La6Ir2Te3Se (space group C2/m) by r2SCAN+rVV10 -> bulk elastic modulus 64 GPa
Cr3Sn2Se8 (space group C2/m) by DFT-r2SCAN -> bulk elastic modulus 42 GPa